{"compound": "calcium diselenite", "space_group": "#61", "system": "La dopant on a Ca site (La(Ca))", "method": "HSE", "E(+1/-1) - E_VBM [eV]": 3.39, "E_CBM - E(+1/-1) [eV]": 1.51}
{"compound": "Zn2SnSiP4", "space_group": "#82", "system": "Sb dopant on a Sn site (Sb(Sn))", "method": "HSE", "E(+1/0) - E_VBM [eV]": 1.55, "donor ionization energy (+1/0) [eV]": 0.40, "acceptor ionization energy (0/-1) [eV]": 1.85, "E_CBM - E(0/-1) [eV]": 0.10}
{"compound": "CFTS", "space_group": "#111", "method": "r²SCAN", "density of states at the Fermi level with spin-orbit coupling [per eV per atom]": 0.012}
{"compound": "chalcopyrite CuAlS2", "space_group": "I-42d", "system": "neutral S vacancy, S-rich", "method": "r²SCAN", "E_form [eV]": 3.70}